First-principles data

Formula; Symmetry; Method; Energy above hull [meV/atom]; Cohesive energy [eV/atom]; Density [g/cm³]; Formation energy with spin-orbit coupling [eV/atom]
Li2CuI3; Cc; r2SCAN+rVV10; 24; 2.91; 4.22; -0.935